MACE-MPA-0 (machine-learned potential) gives Li2ZnGeO4 (lithium zinc germanate) (No. 12) (remark: without LO-TO splitting) a highest optical phonon frequency at Γ of 578 1/cm.
PBEsol predicts that WMoN2 (No. 156) (remark: without LO-TO splitting) has a highest optical phonon frequency at Γ of 737 1/cm.
PBE predicts that AuCuSn2 (No. 164) (remark: without LO-TO splitting) has a highest optical phonon frequency at Γ of 191 1/cm.
PET-MAD-S 1.6 (machine-learned potential) gives HgZnS2 (No. 156) (remark: without LO-TO splitting) a highest optical phonon frequency at Γ of 323 1/cm.